compound & symmetry & system & method & remark & result \\
\hline
In2SiS3 & P-1 & sheet, 2 layers & LDA & - & hole effective mass (harmonic mean over directions) 1.181 m_e \\
monoclinic Rb$_{4}$Au$_{2}$O & C2/m, No. 12 & - & r2SCAN+D3(BJ) & doubtful & hole effective mass (harmonic mean over directions) 6.659 m_e \\
InTaOBr4 & C2 & sheet, 2 layers & PBEsol & - & hole effective mass (harmonic mean over directions) 0.412 m_e \\
monoclinic Rb$_{3}$LuSc$_{2}$Po$_{6}$ & C2/m, No. 12 & - & HLE17 & - & hole effective mass (harmonic mean over directions) 0.309 m_e \\
orthorhombic cesium lead chloride & Pnma, No. 62 & - & PBEsol & - & hole effective mass (harmonic mean over directions) 1.680 m_e \\
rhombohedral Ga$_{3}$AlAs$_{3}$Sb & R3m, No. 160 & - & r²SCAN & doubtful: the gap is so narrow that the bands may be inverted & hole effective mass (harmonic mean over directions) 0.124 m_e \\
NiSe4S2F2 & Cm & - & BEEF-vdW & - & hole effective mass (harmonic mean over directions) 0.917 m_e \\
monoclinic InAl$_{3}$P$_{2}$Sb$_{2}$ & C2, No. 5 & - & r²SCAN & - & hole effective mass (harmonic mean over directions) 0.266 m_e; G$_{H}$ 37.49 GPa; polycrystalline Young's modulus (Hill) 94.78 GPa; Poisson's ratio ν$_{H}$ in the Hill approximation 0.264; H$_{V}$ (empirical estimate) 5.661 GPa; polycrystalline P-wave velocity 5.383 km s⁻¹ \\
monoclinic Na$_{3}$LiMn$_{2}$Br$_{4}$Cl$_{4}$ & Pm, No. 6 & - & SCAN & doubtful & hole effective mass (harmonic mean over directions) 1.871 m_e \\
monoclinic MgZn$_{2}$HgSeTe$_{3}$ & Pm, No. 6 & - & GAM & - & hole effective mass (harmonic mean over directions) 0.523 m_e; G$_{H}$ 16.88 GPa; polycrystalline Young's modulus (Hill) 43.30 GPa; highest zone-center phonon frequency of the computed cell 235.8 cm⁻¹; energy of mixing ΔE$_{mix}$ (reference states: MgZn$_{3}$SeTe$_{3}$ and MgHg$_{3}$SeTe$_{3}$, both in space group Pmm2) 4.753 meV atom⁻¹; Poisson's ratio ν$_{H}$ in the Hill approximation 0.283 \\
RbLiH2Br4 & I222 & - & TASK & doubtful & hole effective mass (harmonic mean over directions) 1.264 m_e \\
monoclinic GaAl$_{4}$P$_{4}$As & Cm, No. 8 & - & WC & - & hole effective mass (harmonic mean over directions) 0.327 m_e \\